Computed values

crystal, symmetry, case, functional, remark, result
(101) face of alpha-cristobalite SiO₂ carrying 4.9 hydroxyls per square nanometre as single silanols, -, "surface O atom (bonded to H and Si, and to Cr of the adsorbate; donating an H bond to O; 0.3 Å below the adsorbate-free surface's top heavy atom) beside the adsorbed product of the step Cr(CO)6 → Cr(CO)5* + CO, coverage 0.61 per nm²", HSE06 ΔSCF on r2SCAN+rVV10 geometries, "its lab check passed, but had no case like this; the product may have lower forms", "EB(O 1s) (adsorbate-free surface E_vac = 0, calibrated to one experimental line) 538.81 eV; EB(O 1s) − EB(substrate O 1s) 0.86 eV"
"hydroxylated monoclinic HfO2(-111), with 2.3 terminal OH and 2.3 bridging OH per nm²", -, "reaction O-Sn(NMe2)3* + H2O → O-Sn(NMe2)2(OH)* + HNMe2 (co-reactant's ligand exchange; following O-H* + Sn(NMe2)4 → O-Sn(NMe2)3* + HNMe2; the grafted Sn is bonded to two O of the surface), 1.31 nm² cell", RPBE//r2SCAN+rVV10, r2SCAN+rVV10 missed its lab check on barriers; a higher saddle may lie on the way; the barrier may be largely the molecule's release from another site, barrier height referenced to the adsorbed state 0.68 eV; ETS − E(separated reactants) 0.06 eV; reverse activation energy from the adsorbed products 0.95 eV
amorphous In-Zn oxide (In:Zn = 1:2), -, "O atom (neighbours Zn at 1.88 Å (which has 4 O), Zn at 2.04 Å (4 O), In at 2.24 Å (6 O), In at 2.30 Å (5 O); 2.37 Å from the defect) at interstitial H (charge -1; as H on metal; nearest metals Zn at 1.6 Å, In at 1.8 Å, Zn at 2.4 Å, Zn at 2.9 Å and Zn at 3.1 Å)", LAK ΔSCF on r2SCAN geometries, "not checked against measurements; a learned potential made the glass; usually not the lowest form at this charge; without the cell's charged background, about 0.2 eV higher per unit of positive charge", O 1s XPS binding energy shift vs. the mean over O atoms in the defect-free film -0.45 eV
3C-carborundum, F4̄3m, "diffusion of the S_{Si}-Vac_{Si} complex, path: the lowest for long-range travel, charge +1", HSE06, not checked against measurements, "lowest principal component of the activation elastic dipole tensor, transition state minus the orientation average of the ground state (positive if the crystal expands) -5.0 eV; middle principal value of the elastic dipole difference between the transition state and the orientational average of the ground state, positive for expansion 10.1 eV; max. principal value of the migration dipole tensor, transition state minus orientational average of the ground state (> 0 for expansion) 28.0 eV"
beta-trisilicon tetranitride, P6₃/m, "defect pair of a C-on-Si substitution and a Hf-on-Si substitution, net spin 0 μB at charge -2 and 1 μB at charge -3", HSE06, it has rearranged away from the named sites; such energies were too low in their lab check, "photon energy of vertical emission on electron capture at charge -2, if radiative 0.26 eV; vertical photoionization energy for electron emission from charge state -3 1.99 eV; photon energy of vertical emission on hole capture at charge -3, if radiative 3.77 eV; E_opt (vertical), hole photoionization to the valence band from charge -2 5.51 eV"
the reaction Ru(dmpd)2* + O* → Ru(dmpd)* + CH3C(CH2)CHC(CH3)CH2O* on Ru(10-11), -, "dmpd: 2,4-dimethylpentadienyl", rev-vdW-DF2, this method puts whole depositions too far uphill, "energy change of the surface reaction, each species adsorbed on its own -2.71 eV"
amorphous In-Ga oxide (In:Ga = 1:5), -, "Ga atom (bonded to 5 O; 3.29 Å from the defect) at an O vacancy holding two H (charge 0; as two H on metals; the missing O was bonded to 3 Ga; nearest metals Ga at 1.9 Å, Ga at 1.9 Å, Ga at 2.1 Å, Ga at 3.1 Å and Ga at 3.6 Å)", r2SCAN, not checked against measurements; a learned potential made the glass; with the core hole its sign may differ, initial-state Ga 1s core-level shift (CLS) from the mean Ga binding energy in the defect-free film -0.03 eV; defect-induced initial-state shift in the Ga 1s binding energy of the same atom 0.02 eV
wurtzite AlN, P63mc, "Tc on Al's site, charge +1, spin 1/2, about Cs symmetry", DD-PBE0 on HSE06 geometries, -, integrated spin density summed over all Al sites 0.05 electrons; integrated spin density summed over all N sites 0.16 electrons; integrated spin density summed over all Tc sites 0.80 electrons